Formula & Space group & Theory & Wavenumber of the lowest-lying optical phonon at the Brillouin zone centre (negative if imaginary) [1/cm] \\
\hline
tetragonal CuNiZrSi2 & I-4m2 & SevenNet-l3i5 (machine-learned potential) & 136.7 \\
monoclinic Sn2AuPdLa & P2_1/m & DFT-PBEsol & 30.00 \\